{"formula": "gadolinium yttrium hafnium oxide Gd3YHf3O11", "sg": "P1, #1", "xc": "r2SCAN", "ΔHf [eV per atom]": -3.62}
{"formula": "BaAcMgNbO6", "sg": "F-43m", "xc": "r2SCAN", "ΔHf [eV per atom]": -3.31}
{"formula": "CoMoF6", "sg": "R-3", "xc": "r²SCAN+U+rVV10", "ΔHf [eV per atom]": -2.58}
{"formula": "copper ruthenium oxide CuRuO3", "sg": "R3c, #161", "xc": "r2SCAN", "ΔHf [eV per atom]": -0.89}